Calculated properties

[PBEsol ΔSCF on r2SCAN+rVV10 geometries] pristine W(110), surface W atom (bonded to 10 W, and to O of the adsorbate; 0.1 Å above the adsorbate-free surface's top heavy atom; one of 3 alike) beside intact adsorbed acetic acid, surface coverage 0.88 nm⁻² (remark: its lab check passed, but had no case like this; at best metastable, as a reacted form is lower): core-level W 4f7/2 binding energy (from the Fermi level, calibrated to one measured line) = 31.40 eV, core-level W 4f7/2 binding-energy shift (relative to the substrate's own line) = 0.01 eV
[PBEsol ΔSCF on r2SCAN geometries] a-HfO₂ between two W(110) contacts (6.2 extra O/nm²), W atom (bonded to 3 O at 2.15 to 2.49 Å and 8 W at 2.64 to 3.39 Å; 0.3 Å outside the electrode's outer plane) in a stack (remark: atoms' shifts narrowly missed their lab check; one small model of the interface; the stack has a lower, rebuilt form): core-level W 4f7/2 binding energy (from the Fermi level, calibrated to one measured line) = 31.76 eV, core-level W 4f binding-energy shift (relative to the mean line inside the electrode) = 0.63 eV, initial-state part of the W 4f shift (relative to the mean line inside the electrode) = 0.79 eV, final-state (screening) part of the W 4f shift (relative to the mean line inside the electrode) = -0.16 eV
[r2SCAN ΔSCF on r2SCAN+rVV10 geometries] bare monoclinic WO3(001), surface W atom (bonded to 5 O; 2.4 Å below the surface's top heavy atom; one of 4 alike) (remark: its lab check passed, but had no case like this; its calibration, in a metal, may not carry over; functionals disagree widely; less sure for a transition metal in a compound): core-level W 4f7/2 binding energy (from the vacuum level, calibrated to one measured line) = 41.93 eV
[HSE06 ΔSCF on r2SCAN+rVV10 geometries] (0001) surface of α-quartz (SiO₂) with 9.7 geminal silanol groups per nm², W atom (in C12H31N4W; bonded to 4 N, and to O of the surface) of reacted W(NtBu)2(NMe2)2 (turned into C12H31N4W (with H from the slab, on O)), surface coverage 0.70 nm⁻² (remark: its lab check passed, but had no case like this; its calibration, in a metal, may not carry over; other products may be lower; less sure for a transition metal in a compound): core-level W 4f7/2 binding energy (from the vacuum level of the adsorbate-free surface, calibrated to one measured line) = 39.12 eV
[PBEsol ΔSCF on r2SCAN geometries] orthorhombic Hf₀.₅Zr₀.₅O₂ film between (001)-oriented tungsten electrodes, W atom (bonded to 13 W at 2.59 to 3.26 Å; 1.4 Å into the electrode from the electrode's outer plane that the polarization points towards) in a stack (remark: atoms' shifts narrowly missed their lab check; one small model of the interface): core-level W 4f7/2 binding energy (from the Fermi level, calibrated to one measured line) = 30.93 eV, core-level W 4f binding-energy shift (relative to the mean line inside the electrode) = -0.11 eV, initial-state part of the W 4f shift (relative to the mean line inside the electrode) = -0.12 eV, final-state (screening) part of the W 4f shift (relative to the mean line inside the electrode) = 0.01 eV
[r2SCAN ΔSCF on r2SCAN+rVV10 geometries] clean (001) face of TiSi₂ in the C54 structure, W atom (in F4W; bonded to 4 F, and to 2 Si of the surface) of reacted WF6 (split into F4W (on Si and Ti), F (on Si and Ti) and F (on Ti)), surface coverage 0.64 nm⁻² (remark: its lab check passed, but had no case like this; the thin slab distorts; the surface is metastable, as it has a lower form; its calibration, in a metal, may not carry over; other products may be lower; less sure for a transition metal in a compound): core-level W 4f7/2 binding energy (from the Fermi level, calibrated to one measured line) = 32.87 eV
[RPBE ΔSCF on r2SCAN+rVV10 geometries] clean NiAl(110) surface, W atom (bonded to 6 C) of intact adsorbed W(CO)6, surface coverage 1.08 nm⁻² (remark: its lab check passed, but had no case like this; its calibration, in a metal, may not carry over; at best metastable, as a reacted form is lower; less sure for a transition metal in a compound): core-level W 4f7/2 binding energy (from the Fermi level, calibrated to one measured line) = 31.91 eV
[PBEsol ΔSCF on r2SCAN+rVV10 geometries] pristine Mo(110), W atom (bonded to 6 F, and to Mo of the surface) of intact adsorbed WF6, surface coverage 0.89 nm⁻² (remark: its lab check passed, but had no case like this; partly dissociated, with a bond stretched by over 18%; its calibration, in a metal, may not carry over; at best metastable, as a reacted form is lower; less sure for a transition metal in a compound): core-level W 4f7/2 binding energy (from the Fermi level, calibrated to one measured line) = 33.39 eV
[PBEsol ΔSCF on r2SCAN geometries] a-Al₂O₃ between two W(110) contacts (6.2 extra O/nm²), W atom (bonded to 1 O at 2.04 Å and 10 W at 2.62 to 3.27 Å; bonded to the added O; 2.2 Å into the electrode from the electrode's outer plane) at interstitial O (3.3 Å into the electrode from the electrode's outer plane) in a stack (remark: atoms' shifts narrowly missed their lab check; one small model of the interface; the stack has a lower, rebuilt form): core-level W 4f7/2 binding energy (from the Fermi level, calibrated to one measured line) = 31.38 eV, core-level W 4f binding-energy shift (relative to the mean line inside the electrode without the defect) = 0.23 eV, initial-state part of the W 4f shift (relative to the mean line inside the electrode without the defect) = 0.28 eV, final-state (screening) part of the W 4f shift (relative to the mean line inside the electrode without the defect) = -0.05 eV